Calculated properties

At the r2SCAN meta-GGA level, Ba2Pd6SnP (space group No. 166) (remark: doubtful: the average over energy may be far from the value at the Fermi level itself, and can even change the other way) shows a density of states N(E) averaged over approximately EF ± 0.4 eV of 0.367 states/eV per atom.